Calculated properties

Tl2AlF5 (100) surface [P4/mmm, #123], another termination
functional: r2SCAN+rVV10
remark: may be polar
E_surf: 0.80 J m-2

LiCu2P2 (101) surface [I4/mmm, #139]
functional: r2SCAN+rVV10
E_surf: 0.87 J m-2

CaRu3C (100) surface [Pm-3m, #221]
functional: r2SCAN
E_surf: 1.95 J m-2

Li2PtAl [F-43m], (111) surface
functional: r2SCAN
E_surf: 0.87 J m-2

Ti2IrCuSn2 (213) surface [I-42d, #122]
functional: r2SCAN
remark: may be polar
E_surf: 1.90 J m-2

BaIr4Al4 (001) surface [P4/nmm, #129]
functional: r2SCAN
E_surf: 0.18 J m-2

LaPd3B (100) surface [Pm-3m, #221]
functional: r2SCAN+rVV10
remark: perhaps lowered by a distortion
E_surf: 1.37 J m-2

BaAu2 [P6/mmm], (10-11) surface
functional: PBE
E_surf: 0.42 J m-2